Compound  Case  Theory  Remark  Result
a single Al adatom on TiN(111), with a full layer of F in the places of the next N  -  r2SCAN+rVV10  this method missed its lab check on barriers; the adatom is metastable, as it's lower once it enters or rearranges the surface; an idealized termination  lowest-barrier direction's hop activation energy 0.094 eV
diffusion of the Ti self-interstitial along the coincidence interface of C54 TiSi2(001) with Si-terminated 3C-SiC(111)  matched at 3:7 surface cells, rotated by 10.7°, SiC strained by 1.6% and 1%, with a the shortest axis and c the longest  PBEsol  the same calculation in r2SCAN missed its lab check; an idealized interface; a path might leave an antisite behind  lowest-direction migration energy relative to bulk 1.39 eV; migration barrier in the easiest direction minus the bulk's, plus the segregation energy -0.74 eV